1. Bi₃SbTe₆ in #6, -2.4% [100] uniaxial strain: HSE06 hybrid DFT calculated smallest direct gap 0.720 eV
2. Li2ScNbRh4 in R-3m: PET-OMat-S (machine-learned potential) volume 14.7 Å³ per atom
3. ZrPbS in #129: r2SCAN meta-GGA calculated band gap 0.00 eV
4. K₂TaBiS₆ in #123, lattice fixed to that of K₂TaNbS₆: DFT-LDA mean distance to the nearest neighbour 2.550 Å, mean distance from the Bi site to its 6 nearest neighbours 2.426 Å
5. SnCd₄STe₄ in #160, lattice fixed to that of SnGe₄STe₄: rev-vdW-DF2 mean distance to the nearest neighbour 2.967 Å, mean distance from the Cd site to its 6 nearest neighbours 3.001 Å
6. Mo₄S₅Se₃ in #156, (0001) plane strained biaxially by +1%: GFN1-xTB (tight binding) (remark: doubtful: it relaxed to a cell whose proportions differ from the given one's by over 8%) energy relative to the unstrained cell 1.986 meV/atom, mean in-plane stress, positive in tension 1.674 GPa
7. CdSc₂Te₄ in #82: AM05 calculated smallest direct gap 1.683 eV
8. SnBiSbTe₄, 2D sheet, ε_biax = +1.5% in plane: DFT (PBE) ionization potential 5.19 eV